Computed values

## otherwise H-covered Si(001)-2×1, reaction SiHCl* → Si* + HCl(g) (elimination from an adsorbed fragment; the group's Cl leaves with one of its own H atoms) bridging the two atoms of one dimer (Si and Si), 2.36 nm² cell
transition-state theory on rev-vdW-DF2//r2SCAN+rVV10 results
remark: not checked against measurements
log10 of the rate constant in s⁻¹ at 400 °C: -3.4
log10 of the rate constant in s⁻¹ at 600 °C: 0.6
log10 of the rate constant in s⁻¹ at 800 °C: 3.1
log10 of the rate constant in s⁻¹ at 1000 °C: 4.8

## SiO2(101) surface (α-cristobalite) bearing 4.9 OH/nm² as single silanols, reaction O-Si(nPr)Cl2* + H2O → O-Si(nPr)Cl(OH)* + HCl (co-reactant's ligand exchange; following O-H* + Si(nPr)Cl3 → O-Si(nPr)Cl2* + HCl; the grafted Si is bonded to one O of the surface), 1.63 nm² supercell
transition-state theory on ωB97M-V//r2SCAN+rVV10 with a CCSD(T) cluster correction results
remark: r2SCAN+rVV10 missed its lab check on barriers
log10 of the rate constant in s⁻¹ from the adsorbed state at 300 °C: 5.9
log10 of the rate constant in s⁻¹ from the adsorbed state at 400 °C: 6.8

## Ge(001)-(2×1) with no spectator adsorbates around the reaction site, reaction H* + H* → H2(g) (recombinative desorption) at the two atoms of one dimer (Ge-H and Si-H), 2.56 nm² supercell
transition-state theory on HSE06-D3(BJ)//r2SCAN+rVV10 results
remark: r2SCAN+rVV10 missed its lab check on barriers; a higher saddle may lie on the way; other bonds change too; the surface rearranged as it relaxed
log10 of the rate constant in s⁻¹ at 300 °C: -3.4
log10 of the rate constant in s⁻¹ at 400 °C: -0.9
log10 of the rate constant in s⁻¹ at 500 °C: 1.0